Computed values

DFT-r2SCAN run on Mg2Zn5 in Ibam finished: ε2 at 3 eV excluding the intraband (Drude) term = 9.5, ε2 at 5 eV excluding the intraband (Drude) term = 1.8
DFT-r2SCAN run on LaIrIn4 in Pmma finished: ε2 at 0.5 eV excluding the intraband (Drude) term = 27, ε2 at 0.75 eV excluding the intraband (Drude) term = 29, ε2 at 1 eV excluding the intraband (Drude) term = 33, ε2 at 1.25 eV excluding the intraband (Drude) term = 41, ε2 at 1.5 eV excluding the intraband (Drude) term = 39, ε2 at 2 eV excluding the intraband (Drude) term = 31
DFT-r2SCAN run on PtAu in R-3m finished: ε2 at 3 eV excluding the intraband (Drude) term = 9.8, ε2 at 5 eV excluding the intraband (Drude) term = 5.4
DFT-r2SCAN run on Mn3Ni9Ga3Al in Pm-3m finished: ε2 at 0.5 eV excluding the intraband (Drude) term = 31, ε2 at 0.75 eV excluding the intraband (Drude) term = 18, ε2 at 1 eV excluding the intraband (Drude) term = 11, ε2 at 1.25 eV excluding the intraband (Drude) term = 8.6, ε2 at 1.5 eV excluding the intraband (Drude) term = 13, ε2 at 2 eV excluding the intraband (Drude) term = 16
DFT-r2SCAN run on CaRhZn in Pnma finished: ε2 at 3 eV excluding the intraband (Drude) term = 10, ε2 at 5 eV excluding the intraband (Drude) term = 4.1
DFT-r2SCAN run on Y2Pt2In in P4/mbm finished: ε2 at 0.5 eV excluding the intraband (Drude) term = 65, ε2 at 0.75 eV excluding the intraband (Drude) term = 53, ε2 at 1 eV excluding the intraband (Drude) term = 34, ε2 at 1.25 eV excluding the intraband (Drude) term = 22, ε2 at 1.5 eV excluding the intraband (Drude) term = 17, ε2 at 2 eV excluding the intraband (Drude) term = 17
DFT-r2SCAN run on Ca5ScIn6 in Immm finished: ε2 at 0.5 eV excluding the intraband (Drude) term = 82, ε2 at 0.75 eV excluding the intraband (Drude) term = 38, ε2 at 1 eV excluding the intraband (Drude) term = 22, ε2 at 1.25 eV excluding the intraband (Drude) term = 19, ε2 at 1.5 eV excluding the intraband (Drude) term = 22, ε2 at 2 eV excluding the intraband (Drude) term = 18
DFT-r2SCAN run on ZrRhAu in I4mm finished: ε2 at 0.5 eV excluding the intraband (Drude) term = 55, ε2 at 0.75 eV excluding the intraband (Drude) term = 43, ε2 at 1 eV excluding the intraband (Drude) term = 27, ε2 at 1.25 eV excluding the intraband (Drude) term = 13, ε2 at 1.5 eV excluding the intraband (Drude) term = 7.1, ε2 at 2 eV excluding the intraband (Drude) term = 11